DFT results

Within r2SCAN+rVV10, RbBr6Cl (space group P1) is found to have an electron effective mass for density of states calculations of 15 mₑ, an effective density of states for electrons at T = 300 K of 1.5e+21 per cm³, an E_CB2 − E_CB1 of 0.30 eV, a valence-band hole effective mass of 4.3 mₑ, a density-of-states mass md* for holes of 6.7 mₑ and a valence-band effective DOS at 300 K of 4.4e+20 per cm³.